Q: What does DFT-PBEsol give for As on the O site (As_O) in Rb3WO3F3 [R3] (1-in-9 replacement)?
A: The substitution energy is 5.68 eV.

Task: estimate the DD-r2SCANH result for neutral Zr on the Ti site (Zr_Ti) in ZrTi2O6 [C2] (periodic cell with 36 atoms).
Answer: calculated width of the largest electronic gap close to E_F 7.368 eV and calculated HOMO-LUMO energy gap ΔE_HL 7.368 eV